Simulation summary

r²SCAN run on Bi2Se2Te [Immm], (100) surface, 10.6 Å film finished: electron affinity χ = 4.59 eV
r²SCAN run on V5Ni [C2/m, monoclinic], Cr replacing vanadium (site 1 of 3), 1 out of 20 finished: energy of substitution = 0.55 eV
LDA run on (11-20)-oriented Ta2NbWC2 surface [P3m1, trigonal], slab thickness = 4.6 Å (remark: doubtful: it includes the strain energy of another functional's geometry) finished: surface energy γ = 3.83 J m⁻²
PBEsol run on SrCaSe3S [Aem2, orthorhombic] finished: ΔE_f = -1.35 eV/atom
MS-B86bl run on In4N3As [P3m1, trigonal], neutral In monovacancy (site 3 of 4), 32-atom cell, chemical potentials of the pure elements (remark: doubtful) finished: energy of formation = -0.20 eV
LDA run on Ti4Ir2Co [R-3m, rhombohedral] finished: DOS within ~0.2 eV of E_F = 0.981 states/eV per atom, spin polarization ratio near the Fermi energy = 13.44 %, largest single-site spin moment (m_max) = 0.305 Bohr magnetons
vdW-DF-cx run on (111)-oriented MoZn3 surface [Pm-3m, cubic], slab thickness = 11.0 Å finished: work function = 4.61 eV
PET-OMat-S (machine-learned potential) run on ScU3Cu8Si8 [I4mm, tetragonal] finished: v_t (polycrystal) = 1.956 km/s, Debye temperature from elastic wave velocities = 263.7 K
mBEEF run on Bi2Si3O9 [P6_3/m, hexagonal] (remark: doubtful: it includes the strain energy of another functional's geometry) finished: ΔE_f = -2.48 eV/atom
r²SCAN+rVV10 run on CoCrO4 [C2/c, monoclinic] finished: largest single-site spin moment (m_max) = 2.579 Bohr magnetons
HSE06 run on Na3TaTe4 [R3m, rhombohedral] finished: lattice parameter a = 11.38 Å, c-axis length = 6.949 Å, density ρ = 4.856 g/cc, nearest-neighbor distance averaged over all atoms = 2.871 Å, average distance from Ta to its 4 nearest neighbors = 2.617 Å
LDA run on ScInAl2N4 [Pmm2], Pb substituting for Al (site 1 of 2), 1 in 8 (remark: doubtful: it includes the strain energy of another functional's geometry) finished: energy of substitution = 7.08 eV